First-principles data

Crystal & Space group & System & Theory & Remark & Result & measured \\
\hline
NbO$_{6}$Re & P1 & - & r2SCAN+U & - & ΔE$_{f}$ -2.3 eV atom⁻¹ & - \\
CaCo2RhB2 & Cmmm & - & r2SCAN meta-GGA & - & crystallographic density D$_{x}$ 6.86 g/cm3; energy relative to competing phases 55 meV/atom; E$_{coh}$ per atom 5.26 eV atom⁻¹; density of states at the Fermi level 0.32 per eV per atom & - \\
AlCCrTi & P$\bar{6}$m2 & - & r2SCAN meta-GGA & - & shear elastic modulus 122 GPa; Young's modulus E 286 GPa & - \\
B$_{2}$MoOs$_{2}$Sc & P$\bar{6}$2m & - & r2SCAN meta-GGA & - & shear elastic modulus 188.5 GPa; Young's modulus E 465 GPa & - \\
Al$_{2}$InP$_{3}$ & Cmc2$_{1}$ & - & r2SCANh & - & calculated band gap E$_{g}$ 2.6 eV & - \\
Hg$_{3}$O$_{4}$S & C2/m & - & r2SCAN+D4 & - & ΔE$_{f}$ -0.9 eV atom⁻¹ & - \\
OsAlGe & P4mm & - & r2SCAN meta-GGA & - & ΔE$_{f}$ -0.2 eV atom⁻¹ & - \\
LiMnO$_{4}$Sn & Imma & - & DFT (PBE) & - & crystallographic density D$_{x}$ 4.88 g/cm3; energy relative to competing phases 38 meV/atom; E$_{coh}$ per atom 4.76 eV atom⁻¹ & - \\
LaZn$_{2}$ & Imma & - & DFT (PBE) & - & shear elastic modulus 18.7 GPa; Young's modulus E 50 GPa & - \\
Tl2HgCl4 & P4/mmm & - & HSE06 hybrid DFT & - & calculated band gap E$_{g}$ 2.5 eV & - \\
B$_{2}$CuLiNi$_{2}$ & P2$_{1}$ & - & r2SCAN meta-GGA & - & crystallographic density D$_{x}$ 5.90 g/cm3; energy relative to competing phases 42 meV/atom; E$_{coh}$ per atom 4.77 eV atom⁻¹; density of states at the Fermi level 0.27 per eV per atom & - \\
Be$_{2}$CoNi$_{2}$Tm & Cmmm & - & DFT (PBE) & - & ΔE$_{f}$ -0.4 eV atom⁻¹ & - \\
Br$_{6}$PbTl$_{2}$ & P2$_{1}$/c & no spin & HSEsol & - & calculated band gap E$_{g}$ 1.2 eV & - \\
NaMnWBr$_{6}$ & P312 & - & r2SCAN+U & - & crystallographic density D$_{x}$ 5.02 g/cm3; energy relative to competing phases 87 meV/atom & - \\
GaK$_{2}$NaP$_{2}$ & Ibam & - & rev-vdW-DF2 & - & crystallographic density D$_{x}$ 2.56 g/cm3; energy relative to competing phases -53 meV/atom & density = 2.521 g/cm³ (orthorhombic, X-ray density) \\
AcCsMo$_{2}$O$_{8}$ & P$\bar{3}$m1 & - & HSE06 hybrid DFT & - & calculated band gap E$_{g}$ 6.0 eV & - \\
KNi2P & P63/mmc & - & r2SCAN meta-GGA & - & volume per atom 19 Å³/atom & - \\
MoRe$_{2}$V & Fm$\bar{3}$m & no spin & r2SCAN meta-GGA & - & crystallographic density D$_{x}$ 14.82 g/cm3; E$_{coh}$ per atom 6.53 eV atom⁻¹; density of states at the Fermi level 0.88 per eV per atom & - \\
BeO$_{8}$P$_{2}$Ti & C2 & - & r2SCAN meta-GGA & - & crystallographic density D$_{x}$ 2.46 g/cm3; energy relative to competing phases 57 meV/atom; E$_{coh}$ per atom 5.86 eV atom⁻¹ & - \\
RbNiF4 & P21/c & - & r2SCAN+U & the magnetic order is undecided & magnetization M 0.2 μB/atom & - \\
IZr & P4/nmm & - & rev-vdW-DF2 & - & crystallographic density D$_{x}$ 5.90 g/cm3; energy relative to competing phases 293 meV/atom; density of states at the Fermi level 0.42 per eV per atom & - \\
CsCoPdF5 & Imma & - & r2SCAN+U & - & ΔE$_{f}$ -2.2 eV atom⁻¹ & - \\
ZrCoOsGa & F-43m & - & r2SCAN meta-GGA & - & maximum on-site magnetic moment 0.09 Bohr magnetons; saturation magnetization 0.00 T; magnitude of the spin polarisation of the Fermi-level density of states 68 %; energetic preference for ferromagnetism over the lowest-lying alternative ordering 0.0 meV per magnetic atom & - \\
Br$_{6}$CrCuTl$_{2}$ & Fm$\bar{3}$m & - & r2SCAN+U & - & ΔE$_{f}$ -0.8 eV atom⁻¹ & - \\
Cu$_{3}$NaO$_{4}$ & Pm$\bar{3}$n & compare: mixture & PBE against the same mixture & - & PBE energy relative to the mixture of competing phases 26 meV/atom & - \\
GdNiZn & Pnma & - & DFT (PBE) & - & crystallographic density D$_{x}$ 8.52 g/cm3; energy relative to competing phases -20 meV/atom; E$_{coh}$ per atom 3.62 eV atom⁻¹; density of states at the Fermi level 0.74 per eV per atom & - \\
NaAlS2 & R-3m & compare: structure & DFT-LDA & - & calculated LDA band gap 2.41 eV & - \\
Eu$_{3}$O$_{8}$P$_{2}$ & R$\bar{3}$m & - & r2SCAN+rVV10 & - & maximum on-site magnetic moment 6.81 Bohr magnetons; saturation magnetization 1.50 T; energetic preference for ferromagnetism over the lowest-lying alternative ordering 2 meV per magnetic atom & - \\
Mg2TiO4 & P4122 & - & r2SCANh & - & magnetization M 0.0 μB/atom & - \\
AsO$_{4}$Tl$_{3}$ & P6$_{3}$ & - & DFT (PBE) & - & magnetization M 0.0 μB/atom & - \\
Li4AlVN4 & P2/m & no spin & HSE06 hybrid DFT & - & calculated band gap E$_{g}$ 0.9 eV & - \\
K$_{2}$Se$_{3}$Ti & Cmc2$_{1}$ & - & DFT (PBE) & - & volume per atom 31 Å³/atom & - \\